First-principles data

* Al2GaF9 [P-3m1]: SevenNet-0 (machine-learned potential) E_form -3.2 eV atom⁻¹
* SrHfTe6 [Amm2]: r2SCAN+D3(BJ)-ATM (remark: doubtful: it includes the strain energy of another functional's geometry) E_form -0.7 eV atom⁻¹
* Bi4PO4Cl [C2/m]: PBE+D3(BJ) (remark: doubtful: it includes the strain energy of another functional's geometry) E_form -1.0 eV atom⁻¹
* Ga6As2PSb3 [P31m]: PET-OMat-S (machine-learned potential) E_form -0.2 eV atom⁻¹